DFT results

According to GGA-PBEsol, MgInAlO4 (Imma) has a heat of formation of -2.43 eV/atom.

According to r2SCAN+D3(BJ), Pt2SSe5Ta (P3m1) has a heat of formation of -0.59 eV/atom.

According to HSE, In4N5Y (I-4m2) has a heat of formation of -0.23 eV/atom.

At the GGA-PBEsol level, ScInS2 (P63/mmc) shows a heat of formation of -1.36 eV/atom.

According to PET-OMat-S (machine-learned potential), ReTiB2 (Amm2) has a heat of formation of -0.70 eV/atom.

At the r2SCAN+D3(BJ) level, HI2K (P63/mmc) shows a heat of formation of -0.99 eV/atom.

At the LDA level, HfTiIr2Zn2Ga2 (P-4m2) (remark: doubtful: it includes the strain energy of another functional's geometry) shows a heat of formation of -0.53 eV/atom.

At the HSE level, Ba2La2O2SSe2 (C2/m) shows a heat of formation of -2.71 eV/atom.

According to PET-OMat-S (machine-learned potential), CdAl4As4Se (R3m) has a heat of formation of -0.50 eV/atom.

According to GGA-PBEsol, BeSe2Zn (I-42d) has a heat of formation of -0.73 eV/atom.

At the optB88-vdW level, As2GaIn4P3 (R3m) (remark: doubtful: it includes the strain energy of another functional's geometry) shows a heat of formation of -0.21 eV/atom.

According to WC, AlKS2 (P-4m2) has a heat of formation of -1.16 eV/atom.